Computed values

1. As4KNa3Pt4S8 in P1, #1: rev-vdW-DF2 magnetic moment 0.0 μB per atom
2. (010)-oriented MgMoNaO6Y surface in Pc, #7: DFT-r2SCAN ionization energy 6.8 eV
3. SrCu2O2 in Immm: DFT-HSE06 calculated least direct gap 2.66 eV, calculated band gap with spin-orbit coupling 2.55 eV; vs experiment: SrCu2O2 (tetragonal, I41/amd): optical gap = 3.3 eV (direct, approximate)
4. WReCo2B2 in Pmn21: DFT-r2SCAN density 14.21 g/cm³, energy above competing phases 0 meV/atom, cohesive energy 6.53 eV/atom, states at Fermi level 0.46 per eV per atom
5. As4Cd2Ge in Pnma, #62: DFT-HSE06 calculated band gap 0.7 eV
6. BaSi4O9 in P321: DFT-r2SCAN shear modulus 74 GPa, Young's modulus 186 GPa
7. CrGeO8Te in C2221, #20: DFT-HSE06 calculated band gap 3.4 eV
8. NiPSe in Pbcn, #60: r2SCAN+rVV10 bulk modulus 69 GPa